crystal, symmetry, method, cell volume per atom [Å³ per atom]
Y₃Te₄, "R3̄m, #166", DFT (PBE), 34
AgScP₂Se₆, "P3̄1c, #163", DFT (r2SCAN), 26